Simulation summary

formula, symmetry, theory, result
Li3NdBi2S6, "C2/m, monoclinic", r2SCAN shifted to the HSE06 gap, refractive index extrapolated to infinite wavelength 2.79; high-frequency dielectric constant 7.81; refractive index at 589 nm 3.06; long-wavelength birefringence 0.131; Δn(589 nm) 0.180; Abbe coefficient 8.3
UO2Cl2, Pnma, r2SCAN shifted to the HSE06 gap, refractive index extrapolated to infinite wavelength 1.98; high-frequency dielectric constant 3.90; refractive index at 589 nm 2.07; long-wavelength birefringence 0.175; Δn(589 nm) 0.262; Abbe coefficient 12
Tl2BiAuCl6, "P1, triclinic", r2SCAN+rVV10 shifted to the HSE06 gap, refractive index extrapolated to infinite wavelength 2.12; high-frequency dielectric constant 4.50; refractive index at 589 nm 2.21; long-wavelength birefringence 0.091; Δn(589 nm) 0.098; Abbe coefficient 17
SrCaNF, "R3m, rhombohedral", r2SCAN shifted to the HSE06 gap, refractive index extrapolated to infinite wavelength 2.04; high-frequency dielectric constant 4.15; refractive index at 589 nm 2.15; long-wavelength birefringence 0.004; Δn(589 nm) 0.011; Abbe coefficient 10
NaLi2BiBr6, "R3, rhombohedral", r2SCAN+rVV10 shifted to the HSE06 gap, refractive index extrapolated to infinite wavelength 2.03; high-frequency dielectric constant 4.13; refractive index at 589 nm 2.12; long-wavelength birefringence 0.027; Δn(589 nm) 0.033; Abbe coefficient 16
C15H13NO2, P-1, r2SCAN+rVV10 shifted to the HSE06 gap, refractive index extrapolated to infinite wavelength 2.09; high-frequency dielectric constant 4.35; refractive index at 589 nm 2.60; long-wavelength birefringence 1.068; Δn(589 nm) 2.045; photon energy hν at the 1 per micron onset of direct absorption 2.29 eV
C12H14N4O5, "P-1, triclinic", r2SCAN+rVV10 shifted to the HSE06 gap, refractive index extrapolated to infinite wavelength 1.78; high-frequency dielectric constant 3.18; refractive index at 589 nm 1.85; long-wavelength birefringence 0.491; Δn(589 nm) 0.577; Abbe coefficient 13
pentaborane(11), "P21/c, monoclinic", r2SCAN+rVV10 shifted to the HSE06 gap, refractive index extrapolated to infinite wavelength 1.65; high-frequency dielectric constant 2.72; refractive index at 589 nm 1.67; long-wavelength birefringence 0.092; Δn(589 nm) 0.101; Abbe coefficient 43
KNa2PuCl6, "R3, rhombohedral", r2SCAN+rVV10 shifted to the HSE06 gap, refractive index extrapolated to infinite wavelength 1.59; high-frequency dielectric constant 2.53; refractive index at 589 nm 1.61; long-wavelength birefringence 0.008; Δn(589 nm) 0.008; Abbe coefficient 55
ZrP2S6, "P42/m, tetragonal", r2SCAN shifted to the HSE06 gap, refractive index extrapolated to infinite wavelength 2.44; high-frequency dielectric constant 5.98; refractive index at 589 nm 2.64; long-wavelength birefringence 0.210; Δn(589 nm) 0.243; photon energy hν at the 1 per micron onset of direct absorption 2.85 eV
Na2ErWO4(PO4), "Ibca, orthorhombic", r2SCAN shifted to the HSE06 gap, refractive index extrapolated to infinite wavelength 1.70; high-frequency dielectric constant 2.91; refractive index at 589 nm 1.73; long-wavelength birefringence 0.039; Δn(589 nm) 0.041; Abbe coefficient 48
GaRuSbO6, "P42nm, tetragonal", r2SCAN shifted to the HSE06 gap, refractive index extrapolated to infinite wavelength 2.26; high-frequency dielectric constant 5.10; refractive index at 589 nm 2.37; long-wavelength birefringence 0.192; Δn(589 nm) 0.224; photon energy hν at the 1 per micron onset of direct absorption 2.69 eV
NaInTe, "Cmcm, orthorhombic", r2SCAN shifted to the HSE06 gap + spin-orbit coupling, refractive index extrapolated to infinite wavelength 3.94; high-frequency dielectric constant 15.6; refractive index at 589 nm 2.81; long-wavelength birefringence 2.687; Δn(589 nm) 1.635; photon energy hν at the 1 per micron onset of direct absorption 0.43 eV
SrMgNiF6, "P-31c, trigonal", r2SCAN+U shifted to the HSE06 gap, refractive index extrapolated to infinite wavelength 1.43; high-frequency dielectric constant 2.06; refractive index at 589 nm 1.44; long-wavelength birefringence 0.004; Δn(589 nm) 0.004; Abbe coefficient 93
FrAcS2, "R-3m, rhombohedral", r2SCAN+rVV10 shifted to the HSE06 gap, refractive index extrapolated to infinite wavelength 2.09; high-frequency dielectric constant 4.37; refractive index at 589 nm 2.17; long-wavelength birefringence 0.052; Δn(589 nm) 0.061; Abbe coefficient 17
K2PbP2O7, "P-1, triclinic", r2SCAN shifted to the HSE06 gap, refractive index extrapolated to infinite wavelength 1.71; high-frequency dielectric constant 2.91; refractive index at 589 nm 1.73; long-wavelength birefringence 0.026; Δn(589 nm) 0.028; Abbe coefficient 45
Ca2HoTaO6, "P21/c, monoclinic", r2SCAN shifted to the HSE06 gap, refractive index extrapolated to infinite wavelength 1.96; high-frequency dielectric constant 3.86; refractive index at 589 nm 2.00; long-wavelength birefringence 0.019; Δn(589 nm) 0.021; Abbe coefficient 39
CsRbReO4, I-4, r2SCAN+rVV10 shifted to the HSE06 gap, refractive index extrapolated to infinite wavelength 1.65; high-frequency dielectric constant 2.71; refractive index at 589 nm 1.71; long-wavelength birefringence 0.092; Δn(589 nm) 0.140; photon energy hν at the 1 per micron onset of direct absorption 2.26 eV
LiTlCe2Br8, "P2/m, monoclinic", r2SCAN+U shifted to the HSE06 gap, refractive index extrapolated to infinite wavelength 1.79; high-frequency dielectric constant 3.20; refractive index at 589 nm 1.82; long-wavelength birefringence 0.074; Δn(589 nm) 0.082; Abbe coefficient 32
Pb3SnBr6Cl2, "C2/m, monoclinic", r2SCAN+rVV10 shifted to the HSE06 gap, refractive index extrapolated to infinite wavelength 2.20; high-frequency dielectric constant 4.86; refractive index at 589 nm 2.34; long-wavelength birefringence 0.094; Δn(589 nm) 0.116; Abbe coefficient 11
Tl3YPu2S6, "C2/m, monoclinic", r2SCAN+rVV10 shifted to the HSE06 gap, refractive index extrapolated to infinite wavelength 2.49; high-frequency dielectric constant 6.22; refractive index at 589 nm 2.65; long-wavelength birefringence 0.057; Δn(589 nm) 0.115; photon energy hν at the 1 per micron onset of direct absorption 2.51 eV
SrBe2F6, C2/c, r2SCAN shifted to the HSE06 gap, refractive index extrapolated to infinite wavelength 1.42; high-frequency dielectric constant 2.00; refractive index at 589 nm 1.42; long-wavelength birefringence 0.004; Δn(589 nm) 0.004; Abbe coefficient 130
lithium nitridoferrate(II), "P-1, triclinic", r2SCAN shifted to the HSE06 gap, refractive index extrapolated to infinite wavelength 2.41; high-frequency dielectric constant 5.82; refractive index at 589 nm 3.00; long-wavelength birefringence 0.587; Δn(589 nm) 1.274; photon energy hν at the 1 per micron onset of direct absorption 1.88 eV
Sr3PbTe4, "P4/mmm, tetragonal", r2SCAN+rVV10 shifted to the HSE06 gap, refractive index extrapolated to infinite wavelength 2.85; high-frequency dielectric constant 8.15; refractive index at 589 nm 3.96; long-wavelength birefringence 0.293; Δn(589 nm) 1.443; photon energy hν at the 1 per micron onset of direct absorption 1.86 eV